Calculated properties

| compound | symmetry | case | functional | remark | result |
|---|---|---|---|---|---|
| InIr$_7$ | #225 | - | r²SCAN | - | calculated density 20.57 g/cm^3; mean NN distance 2.752 angstrom; unit-cell parameter a 7.784 angstrom; average distance from the In site to its 12 nearest neighbors 2.752 angstrom |
| Ge$_3$V$_5$ | #193 | - | MS-PBEl | doubtful | average DOS within approximately ±0.4 eV of the Fermi level 0.719 states/eV per atom; spin polarization near E$_F$ 10.82 %; maximum atom-resolved spin moment 0.996 μ_B |
| HgO$_2$Zn | #166 | -2.4% biaxial strain in the (10-10) plane | r²SCAN | doubtful: a label or description may not fit the structure that was computed | V/N 12.9 Å³/atom |
| AuBi$_3$O$_6$ | #10 | - | GGA-PBEsol | doubtful | hole eff. mass (directional harmonic avg.) 1.673 m_0 |